{"formula": "Ir2 La2 Ni1", "sg": "C2/m, No. 12", "case": "neutral hydrogen interstitial (H(i)), supercell size: 30 atoms", "xc": "DFT-PBEsol", "density of states within about 0.4 eV of the Fermi level [states/eV per atom]": 0.640}
{"formula": "Mg5 Ta1 Zr3", "sg": "Imm2, No. 44", "xc": "AM05", "density of states within about 0.4 eV of the Fermi level [states/eV per atom]": 0.717}
{"formula": "C7 Nb2 Ta2 V3", "sg": "R-3m, No. 166", "case": "silicon substituting for carbon (Si(C)) (next to 6 V), 4.76% Si doping", "xc": "DFT-PBEsol", "density of states within about 0.4 eV of the Fermi level [states/eV per atom]": 0.480}
{"formula": "Al5 Co2 Cu1 Ru2", "sg": "P4/mmm, No. 123", "case": "neutral ruthenium-on-aluminum antisite defect (RuAl) (next to 6 Al, 4 Cu and 4 Ru), supercell size: 40 atoms", "xc": "DFT-HSE06", "density of states within about 0.4 eV of the Fermi level [states/eV per atom]": 0.252}
{"formula": "Ag1 Cu2 I4", "sg": "I-4, No. 82", "xc": "DFT-r2SCAN", "density of states within about 0.4 eV of the Fermi level [states/eV per atom]": 0.767}
{"formula": "Bi1 Ti6 Zn1", "sg": "P-6m2, No. 187", "case": "antimony substituting for bismuth (SbBi), 1-in-6 replacement", "xc": "DFT-HSE06", "density of states within about 0.4 eV of the Fermi level [states/eV per atom]": 0.682}
{"formula": "Ag2 B1 Ba1 Se4", "sg": "I-42m, No. 121", "xc": "HISS", "density of states within about 0.4 eV of the Fermi level [states/eV per atom]": 0.284}
{"formula": "Ge3 Ni1 Pt5", "sg": "Cm, No. 8", "case": "neutral germanium vacancy (VGe) (next to 2 Ni and 7 Pt), supercell size: 27 atoms", "xc": "DFT-HSE06", "density of states within about 0.4 eV of the Fermi level [states/eV per atom]": 0.363}
{"formula": "Sc10In3Sb3", "sg": "P-62m", "xc": "AM05", "density of states within about 0.4 eV of the Fermi level [states/eV per atom]": 0.857}
{"formula": "HfZr2PtAu2Al3", "sg": "Amm2", "case": "In substituting for Au, 1 in 8", "xc": "MGGAC", "density of states within about 0.4 eV of the Fermi level [states/eV per atom]": 0.346}
{"formula": "Li3 Tl1", "sg": "Fm-3m, No. 225", "xc": "TASK", "density of states within about 0.4 eV of the Fermi level [states/eV per atom]": 0.356}
{"formula": "CuGe3As4", "sg": "Pmn21", "case": "Ga substituting for As (site 1 of 3), 1 in 16", "xc": "DFT-r2SCAN", "density of states within about 0.4 eV of the Fermi level [states/eV per atom]": 0.286}
{"formula": "C1 Ca1 Ru1", "sg": "P4/nmm, No. 129", "xc": "SCAN", "density of states within about 0.4 eV of the Fermi level [states/eV per atom]": 0.444}
{"formula": "C1 Si4", "sg": "C2/m, No. 12", "case": "neutral silicon vacancy (VSi) (site 2 of 4), supercell size: 30 atoms", "xc": "DFT-PBEsol", "density of states within about 0.4 eV of the Fermi level [states/eV per atom]": 0.265}
{"formula": "SrCoTeO5", "sg": "C2/c", "xc": "DFT-PBEsol", "density of states within about 0.4 eV of the Fermi level [states/eV per atom]": 0.284, "spin polarisation near the Fermi level [%]": -95.19, "largest spin moment on one atom [μB]": 2.394}
{"formula": "S2 Sc3 Se1", "sg": "C2/m, No. 12", "xc": "DFT-r2SCAN", "density of states within about 0.4 eV of the Fermi level [states/eV per atom]": 0.548}
{"formula": "Ba2SrFeSn2O9", "sg": "P3m1", "xc": "r²SCAN+rVV10", "density of states within about 0.4 eV of the Fermi level [states/eV per atom]": 0.096, "spin polarisation near the Fermi level [%]": 95.91, "largest spin moment on one atom [μB]": 3.443}
{"formula": "4H-NbSe2", "case": "tellurium substituting for selenium (TeSe) (site 3 of 4), 1-in-24 replacement", "xc": "rev-vdW-DF2", "density of states within about 0.4 eV of the Fermi level [states/eV per atom]": 0.751}
{"formula": "As2 Ba1 Nb1 Ni1", "sg": "I-4m2, No. 119", "xc": "DFT-PBEsol", "density of states within about 0.4 eV of the Fermi level [states/eV per atom]": 0.732}
{"formula": "Al3 Zn2", "sg": "P-3m1, No. 164", "case": "gallium substituting for aluminum (GaAl) (next to 6 Al and 6 Zn), 1-in-21 replacement", "xc": "DFT-r2SCAN", "density of states within about 0.4 eV of the Fermi level [states/eV per atom]": 0.327}
{"formula": "Ni5InSn2", "sg": "Cmmm", "xc": "DFT-r2SCAN", "density of states within about 0.4 eV of the Fermi level [states/eV per atom]": 0.589, "energy of mixing from Ni5In3 and Ni5Sn3 in the Cmmm structure [meV/atom]": -4.376}
{"formula": "CaBe2Ge2-type YIr2Si2", "case": "zinc substituting for silicon (ZnSi) (5-fold site), 12.5% Zn doping", "xc": "DFT-PBEsol", "density of states within about 0.4 eV of the Fermi level [states/eV per atom]": 0.472}
{"formula": "Ca1 Eu1 Fe4 Si4", "sg": "Cmmm, No. 65", "xc": "DFT-r2SCAN", "remark": "doubtful: it relaxed to a cell whose proportions differ from the given one's by over 8%", "density of states within about 0.4 eV of the Fermi level [states/eV per atom]": 0.949, "spin polarisation near the Fermi level [%]": 47.65, "shear modulus (Hill average) [GPa]": 56.21, "Young's modulus (Hill average) [GPa]": 142.1, "highest zone-centre vibration of the computed cell [cm⁻¹]": 362.4, "largest spin moment on one atom [μB]": 6.652}
{"formula": "Mo3 Se8 Ta1", "sg": "Pmm2, No. 25", "xc": "HSEsol", "density of states within about 0.4 eV of the Fermi level [states/eV per atom]": 0.227}